First-principles data

Hf3ZrO8 (#111), -2% uniaxial deformation along [001] / r2SCAN / lowest zone-center optical phonon frequency (negative if imaginary): 88.20 1/cm / mean electronic dielectric constant ε∞: 4.858 / static refractive index n(0) averaged over directions: 2.204 / birefringence (ne − no): -0.117
CdZnSeTe (#156), -4.5% uniaxial deformation along [1-100] / Stillinger-Weber (force field) / lowest zone-center optical phonon frequency (negative if imaginary): 67.68 1/cm
RuCo3 (#221) / PBE / lowest zone-center optical phonon frequency (negative if imaginary): 174.8 1/cm
Rb2SnPbI6 (#123) / PBEsol / lowest zone-center optical phonon frequency (negative if imaginary): -30.37 1/cm
SnZrO3 (#99) / PBEsol / lowest zone-center optical phonon frequency (negative if imaginary): -116.6 1/cm / mean electronic dielectric constant ε∞: 6.490 / static refractive index n(0) averaged over directions: 2.548 / birefringence (ne − no): -0.064
Ba2LaNbO6 (#12), -1.2% biaxial strain parallel to (001) / PET-OMAD-S (machine-learned potential) / lowest zone-center optical phonon frequency (negative if imaginary): 82.64 1/cm
CsCl-type CuZr, +1.5% biaxial strain parallel to (111) / EAM (force field) / lowest zone-center optical phonon frequency (negative if imaginary): 189.0 1/cm
Na2YS2F (#65) / SevenNet-0 (machine-learned potential) / lowest zone-center optical phonon frequency (negative if imaginary): 62.81 1/cm
CoPtNi (#107) / EAM (force field) / lowest zone-center optical phonon frequency (negative if imaginary): 127.1 1/cm
LiH (Fm-3m), +3% uniaxial strain along [110] / LDA / lowest zone-center optical phonon frequency (negative if imaginary): 599.7 1/cm
3R-MoS2 (R3m), at 2 GPa / MACE-MPA-0+D3(BJ) (machine-learned potential) / lowest zone-center optical phonon frequency (negative if imaginary): 300.7 1/cm
CsAu3Se2 (P-3m1) / PBEsol / lowest zone-center optical phonon frequency (negative if imaginary): 35.48 1/cm / mean electronic dielectric constant ε∞: 6.808 / static refractive index n(0) averaged over directions: 2.609